Pd2PtTe6 (C2/m) by r²SCAN+rVV10 -> real part of the dielectric constant at a wavelength of 633 nm -0.05, dielectric loss factor ε″ at 633 nm wavelength 23
KLiTiO3 (Cmcm) by r²SCAN -> E_above_hull 2 meV per atom, cohesive energy 5.37 eV per atom, mass density 3.14 g cm⁻³